We ran DFT-LDA on rock-salt InN (Fm-3m) (+2.25% shear strain between [110] and [001]) (remark: doubtful: the gap is so narrow that the bands may be crossed or inverted) and found that its computed VBM–CBM gap is 0.02 eV. As measured, unstrained InN (phase not stated) has a band gap of 0.7 eV (typical value).

We ran mBJ on CdHe2TiF6 (Fm-3m) and found that its computed VBM–CBM gap is 6.18 eV.

When MgTe (R-3m, no. 166) (ε = -3% along [11-20], all other strain components zero) is calculated with HSE06+D3(BJ), the computed VBM–CBM gap is 2.77 eV. When unstrained MgTe (phase not stated) is measured, the band gap is 3.5 eV (approximate).

We ran r2SCAN+D3(BJ)-ATM on GeLi2RaSe4 (I-42m, no. 121) ((001)-plane biaxial strain: +1.6%) and found that its computed VBM–CBM gap is 1.86 eV.